Simulation summary

| crystal | symmetry | case | method | bond distance r_Co–Si (bond with the largest elongation, ε_tensile = 12.5%) [Å] | bond distance r_Co–Si (bond with the largest elongation, ε_tensile = 15%) [Å] | bond distance r_Co–Si (bond with the largest elongation, ε_tensile = 17.5%) [Å] | bond distance r_Co–Si (bond with the largest elongation, ε_tensile = 20%) [Å] | bond distance r_Co–Si (bond with the largest elongation, ε_tensile = 22.5%) [Å] | bond distance r_Co–Si (bond with the largest elongation, ε_tensile = 25%) [Å] |
|---|---|---|---|---|---|---|---|---|---|
| cubic CoSi | P2_13 | B20 structure, tensile strain along [100] with all other stress components zero | r2SCAN | 2.786 | 2.889 | 2.991 | 3.083 | 3.172 | 3.262 |